Calculated properties

Q: What does LAK on r2SCAN geometries give for AlAs (F-43m) with Ge on 1.56% of the As sites (3.4×10²⁰ cm⁻³) (periodic array of neutral dopants, at the undoped r2SCAN lattice, no spin-orbit coupling) (remark: not checked against measurements; its carriers are neither clearly free nor bound; the valence band edge is ill-defined)?
A: The calculated mean energy of the minority-spin impurity band in the gap (above the valence band edge) is 0.12 eV, the calculated bottom of the minority-spin impurity band in the gap (above the valence band edge) is 0.09 eV, the calculated top of the minority-spin impurity band in the gap (above the valence band edge) is 0.19 eV, the filling of the minority-spin impurity band in the gap is 53 %, the share on Ge of the minority-spin impurity band in the gap is 19 % and the share on Ge's neighbors of the minority-spin impurity band in the gap is 11 %.

Q: What does TASK on r2SCAN+rVV10 geometries give for 2H-MoTe2 (P63/mmc) with Hf on 4.17% of the Mo sites (5.4×10²⁰ cm⁻³) (bulk layered crystal, periodic array of neutral dopants, at the undoped r2SCAN+rVV10 lattice, site symmetry mm2, no spin-orbit coupling) (remark: not checked against measurements; another form is close in energy, and other methods may prefer it)?
A: The calculated mean energy of the minority-spin impurity band in the gap (above the valence band edge) is 0.27 eV, the calculated bottom of the minority-spin impurity band in the gap (above the valence band edge) is 0.23 eV, the calculated top of the minority-spin impurity band in the gap (above the valence band edge) is 0.33 eV, the filling of the minority-spin impurity band in the gap is 0.0 %, the share on Hf of the minority-spin impurity band in the gap is 7 % and the share on Hf's neighbors of the minority-spin impurity band in the gap is 7 %.